DFT results

Formula, Space group, Case, Theory, Remark, Result
Ga4AlP4Sb, Cm, -, DFT-HSE06, -, heat of formation -0.46 eV per atom
Ga₅In₃Se₄S₄, "P3m1, no. 156", "iodine substitutional on selenium (site 4 of 4), 1 in 12", vdW-DF-C09, doubtful: it includes the strain energy of another functional's geometry, substitutional energy 1.15 eV
Sc2Ag3, I4/mmm, -, DFT-r2SCAN, -, electronic density of states near the Fermi level (within about 0.4 eV) 0.636 states/eV per atom; G_VRH 31.53 GPa; aggregate Young's modulus Y (VRH) 85.01 GPa; elastic stiffness constant C11 111.3 GPa; elastic stiffness constant C12 93.05 GPa; elastic stiffness constant C13 75.74 GPa
T′-lanthanum cuprate, -, "gold substitutional on copper, 1 in 5", PBEsol+DMFT, -, largest long-lived d-shell local moment in the paramagnetic state 0.068 Bohr magnetons; maximum equal-time d-shell moment 0.598 Bohr magnetons
Sn₃Zr₅S, "P6₃/mcm, no. 193", -, r²SCAN+SOC, -, electronic density of states near the Fermi level (within about 0.4 eV) 0.463 states/eV per atom
AlIn₅P₄Sb₂, "Pmm2, no. 25", -, DD-r²SCANH, -, theoretical widest gap in the density of states around EF 0.868 eV; theoretical electronic gap between occupied and empty levels 0.868 eV
Al₅Zn, "P2/m, no. 10", -, M06-SX, -, electronic density of states near the Fermi level (within about 0.4 eV) 0.273 states/eV per atom
CoAgCs₂I₅Cl, "Cm, no. 8", -, DFT-HSE06, doubtful, orientationally averaged effective hole mass (harmonic average) 1.631 m0